Computed values

formula, system, theory, remark, avg. Hf polar shift ∥ a [Å], polar displacement parallel to b averaged over hafnium sites [Å], polar displacement parallel to c averaged over hafnium sites [Å]
perovskite SrHfO3 with 1 Bi_Sr and 1 Li_Sr substitutions in 8 formula units, "lowest in energy of the configurations tested, no applied stress, space group Pm, referred to pseudocubic axes a ≤ b ≤ c", GGA-PBEsol, not checked against measurements; includes local shifts around the defects, 0.054, 0.033, 0.000